- TaRh5Zn4 in P4/mmm, no. 123: DFT-r2SCAN imaginary part of the dielectric constant due to interband transitions at 0.5 eV 75, imaginary part of the dielectric constant due to interband transitions at 0.75 eV 49, imaginary part of the dielectric constant due to interband transitions at 1 eV 33, imaginary part of the dielectric constant due to interband transitions at 1.25 eV 24, imaginary part of the dielectric constant due to interband transitions at 1.5 eV 21, imaginary part of the dielectric constant due to interband transitions at 2 eV 19